First-principles data

formula; theory; remark; ΔE_r (each adsorbed species calculated separately) [eV]
formation of cyclo[CH2CH2CH2CH2CHCH]* and H* from cyclo[CH2CH2CH2CH2CH2CH]* on the Ru(10-15) facet; rev-vdW-DF2; not checked against measurements; -0.59